Calculated properties

crystal  system  method  remark  maximum host displacement Δr_max due to all N atoms in the cell [Å]  N-induced host strain energy (supercell total for all N atoms) [eV]
the transition state for diffusion of N into the Ru(10-10) surface  the most weakly bound atom of an adsorbed layer of 10.1 N atoms/nm² (7 per cell), with the others left on the surface, between its most stable site on the surface and that up to 2.15 Å deep  rev-vdW-DF2  the saddle leads to a state with another adatom moved  1.14  3.66